{"formula": "Sc2Ti3O9", "sg": "Cc", "xc": "Meep, on r2SCAN with the gap of HSE06", "efficiency η of a metalens zone (λ = 365 nm) [%]": 84}